## Ca4AuZn (space group P4/mmm, tetragonal), (101) face, thickness t = 10.5 Å
PBEsol results
workfunction: 2.71 eV

## β-CuI (space group P-3m1, trigonal), two-dimensional crystal, 3-layer
rVV10 results
cleavage energy E_cl: 0.34 J m-2

## Hf2TiGa2 (space group P4/mbm, tetragonal), Pb-on-Ga substitution (Pb_Ga), 1 out of 12
r²SCAN results
remark: doubtful
density of states N(E) averaged over approximately E_F ± 0.4 eV: 0.596 states/eV per atom
total magnetization of the cell: 12.6 μB

## Co2CuAl3 (space group P4/mmm, tetragonal), (110) face, thickness t = 6.0 Å
HSE06 results
remark: doubtful
workfunction: 4.83 eV

## La3Zn8In3 (space group C2/m, monoclinic), Mg-on-In substitution (Mg_In) (8-fold site), 1 out of 6
HSE06 results
remark: doubtful: it includes the strain energy of another functional's geometry
substitution energy E_sub: 0.30 eV

## PbFe2HfO6 (space group Amm2, orthorhombic)
r²SCAN results
remark: not the ground state
E_form: -2.01 eV atom⁻¹

## Nb2PtGa3 (space group P63/mmc)
PBEsol results
incompressibility: 187 GPa

## BaCaHgBi2 (space group Cmc21, orthorhombic), (110) face, thickness t = 9.4 Å
PBEsol results
electron affinity χ: 3.50 eV

## Y4ZnGa3 (space group Pmm2, orthorhombic)
GAM results
density of states N(E) averaged over approximately E_F ± 0.4 eV: 1.073 states/eV per atom

## Mg3Au2In (space group P4/mmm, tetragonal), (101) face, thickness t = 6.3 Å
HSE06 results
calculated band-gap energy: 0.00 eV

## FrAsSe3 (space group P21, monoclinic)
mBJ results
calculated largest gap near E_F: 1.959 eV
calculated occupied-unoccupied gap: 1.959 eV

## CoNi2 (space group Immm)
MACE-MPA-0 (machine-learned potential) results
atomic volume: 11.0 A^3/atom